Simulation summary

When the wet-etch step in which aqueous HF$_{2}$⁻ breaks the Si-Ge bond of the SiGe cluster model Si(OH)F$_{2}$-GeH$_{3}$ (extra explicit waters: 3, etchant: 1 M, mechanism: associative) is calculated with PBE0-D3(BJ)/SMD//B3LYP-D4 (remark: this method missed its lab check; in ωB97M-V/SMD it lies below a neighboring minimum, so is no barrier from that side), the ΔG(isolated reactants → H-transfer TS4) at 25 °C is 9.6 kJ/mol and the free energy ΔG at 25 °C of transition state 5 (transfer of hydrogen) relative to the free reactants is 4.6 kJ/mol.
We ran r²SCAN-D4/SMD//B3LYP-D4 on the aqueous cleavage of the Si-O bond of Si(OSiH3)3-OH (a cluster model of SiO2) by water (helped by ethylenediamine) (3 further explicit waters, etchant at 1 mol/L, associative path) (remark: this method missed its lab check) and found that its relative Gibbs free energy of transition state 4 at 25 °C (Si–O bond cleavage and H transfer, separated reactants = 0) is 41.5 kJ/mol and its G$_{rel}$ of the product complex (25 °C, reference: infinitely separated reactants) is -4.7 kJ/mol.